{"compound": "aleksite (PbBi2Te2S2)", "method": "rev-vdW-DF2", "E_f [eV per atom]": -0.39}
{"compound": "Na2MgCl4", "space_group": "Pbam", "method": "r2SCAN+rVV10", "E_f [eV per atom]": -2.18}
{"compound": "Li2HfO3", "space_group": "C2/c", "method": "DFT-HSE06", "E_f [eV per atom]": -2.87, "expt.": "formation enthalpy -1774 kJ/mol, or -3.0644 eV/atom (monoclinic, 298 K)"}
{"compound": "La2Ni2In", "space_group": "Pbam", "method": "DFT-r2SCAN", "E_f [eV per atom]": -0.45}
{"compound": "Li2CoRhS4", "space_group": "C2/c", "method": "DFT-r2SCAN", "E_f [eV per atom]": -0.93}
{"compound": "Sr3MnCrN4", "space_group": "C2", "method": "r2SCAN+rVV10", "E_f [eV per atom]": -0.88}
{"compound": "CeAl2Si2", "space_group": "P-3m1", "method": "DFT-r2SCAN", "E_f [eV per atom]": -0.42}
{"compound": "Li3Mn4AgBi4", "space_group": "P-4m2", "method": "r2SCAN+rVV10", "E_f [eV per atom]": -0.18}
{"compound": "Zr6Ta3Mo2C9", "space_group": "I4/mmm", "system": "spin-restricted", "method": "DFT-r2SCAN", "E_f [eV per atom]": -0.82}
{"compound": "NaAuHfF6", "space_group": "P-6", "method": "DFT-r2SCAN", "E_f [eV per atom]": -3.00}
{"compound": "KGdTe4", "space_group": "P4/nbm", "method": "DFT-r2SCAN", "E_f [eV per atom]": -1.10}
{"compound": "RbIn2SbO6", "space_group": "C2/m", "method": "DFT-r2SCAN", "E_f [eV per atom]": -1.77}